Simulation summary

| Compound | Space group | Functional | Result | measured |
|---|---|---|---|---|
| Cd₃Hg₃Se₂Te₂S₂ | Cm | r2SCAN | density 6.559 g/cm³; mean distance to the nearest neighbour 2.632 Å; lattice constant a 16.22 Å; lattice constant b 4.405 Å; lattice constant c 10.42 Å; β of the conventional cell 105.7 ° | - |
| MoAu₂Cu | P4/mmm | r2SCAN | density 14.97 g/cm³; mean distance to the nearest neighbour 2.733 Å; lattice constant a 2.791 Å; lattice constant c 7.878 Å; mean distance from the Mo site to its 12 nearest neighbours 2.841 Å | - |
| hexagonal zirconium monoxide | - | r2SCAN | density 6.918 g/cm³; mean distance to the nearest neighbour 2.184 Å; lattice constant a 5.284 Å; lattice constant c 3.193 Å; mean distance from the Zr site to its first shell of neighbours 2.240 Å | - |
| TiMo5AlAg | Pmm2 | PBEsol | density 8.989 g/cm³; mean distance to the nearest neighbour 2.502 Å; lattice constant a 4.958 Å; lattice constant b 4.983 Å; lattice constant c 4.954 Å; mean distance from the Al site to its 12 nearest neighbours 2.761 Å | - |
| RbF₂ | I4/mmm | r2SCAN | density 3.655 g/cm³; mean distance to the nearest neighbour 2.218 Å; lattice constant a 3.893 Å; lattice constant c 7.401 Å | - |
| Ti6Mn4CoPd | I4/mmm | r2SCAN | density 6.953 g/cm³; mean distance to the nearest neighbour 2.551 Å; lattice constant a 4.223 Å; lattice constant c 18.01 Å; mean distance from the Ti site to its first shell of neighbours 2.701 Å | - |
| ordered Sn₂Se₀.₅S₂.₅ | Pm | r²SCAN+rVV10 | density 5.026 g/cm³; mean distance to the nearest neighbour 2.653 Å; lattice constant a 6.713 Å; lattice constant b 3.874 Å; lattice constant c 9.340 Å; β of the conventional cell 103.8 ° | - |
| ordered Zr₂In₀.₅Al₀.₅ | P6̄m2 | r2SCAN | density 6.524 g/cm³; mean distance to the nearest neighbour 2.884 Å; lattice constant a 4.983 Å; lattice constant c 5.997 Å; mean distance from the Zr site to its first shell of neighbours 3.161 Å | - |
| Hg₄OTe₃ | P3m1 | r2SCAN | density 8.102 g/cm³; mean distance to the nearest neighbour 2.621 Å; lattice constant a 4.452 Å; lattice constant c 14.34 Å; mean distance from the O site to its 4 nearest neighbours 2.493 Å | - |
| TaV₂Ge₆ | C222 | r2SCAN | density 8.833 g/cm³; mean distance to the nearest neighbour 2.591 Å; lattice constant a 4.871 Å; lattice constant b 8.377 Å; lattice constant c 6.622 Å; mean distance from the V site to its 10 nearest neighbours 2.720 Å | - |
| Hf₃Ru₂Fe | P4/mmm | r2SCAN | density 13.37 g/cm³; mean distance to the nearest neighbour 2.762 Å; lattice constant a 3.209 Å; lattice constant c 9.571 Å; mean distance from the Fe site to its 8 nearest neighbours 2.740 Å | - |
| HfB | Cmcm | r2SCAN | density 12.18 g/cm³; mean distance to the nearest neighbour 2.209 Å; lattice constant a 3.507 Å; lattice constant b 9.136 Å; lattice constant c 3.222 Å; mean distance from the Hf site to its 7 nearest neighbours 2.548 Å | HfB (phase not stated): density = 12.8 g/cm³ (specific gravity) |
| Cd2Zn4SeS5 | P1 | HSE06 | density 4.527 g/cm³; mean distance to the nearest neighbour 2.388 Å; lattice constant a 6.866 Å; lattice constant b 6.865 Å; lattice constant c 6.891 Å; mean distance from Se to its 4 nearest neighbours 2.501 Å | - |
| CaSnSSe | Pmm2 | HSE06 | density 4.349 g/cm³; mean distance to the nearest neighbour 2.841 Å; lattice constant a 4.141 Å; lattice constant b 5.900 Å; lattice constant c 4.217 Å; mean distance from the Ca site to its 6 nearest neighbours 2.955 Å | - |
| ordered BaZn₂Al₀.₅Ga₀.₅Pb | Amm2 | r2SCAN | density 7.014 g/cm³; mean distance to the nearest neighbour 2.835 Å; lattice constant a 6.589 Å; lattice constant b 6.631 Å; lattice constant c 11.35 Å; mean distance from the Pb site to its 5 nearest neighbours 2.850 Å | - |
| ZrNbAl₂Ga₂ | Imm2 | r2SCAN | density 6.418 g/cm³; mean distance to the nearest neighbour 2.722 Å; lattice constant a 5.162 Å; lattice constant b 5.191 Å; lattice constant c 7.291 Å; mean distance from Al to its 6 nearest neighbours 2.587 Å | - |